{"compound": "Ga3In3PtGe2", "space_group": "P-62m", "method": "DFT (r2SCAN)", "volume [Å³/atom]": 19.9}
{"compound": "AgNiAs2", "space_group": "P-3m1", "method": "DFT (r2SCAN)", "permittivity at 633 nm (ε1)": -6.2, "permittivity at 633 nm (ε2)": 27}
{"compound": "HgAsP", "space_group": "R3m", "method": "r²SCAN+rVV10 shifted to the HSE06 gap", "refractive index at long wavelengths": 3.74, "electronic permittivity": 14.0, "refractive index at 589 nm": 4.63, "birefringence at long wavelengths": 0.432, "birefringence at 589 nm": 0.094, "onset of direct absorption at 1 per μm [eV]": 1.47}
{"compound": "HgRb2I2Cl2", "space_group": "P2_1/m", "method": "r²SCAN+rVV10", "formation energy [eV/atom]": -1.45}